crystal; case; method; remark; long-range migration enthalpy E_m from the ground-state site, q = +1 [eV]
interstitial H in non-crystalline InGaZnO₄; mean over samples; DD-PBE0; "a learned potential made the glass; the activation energy is too high, to judge by measurements"; 1.41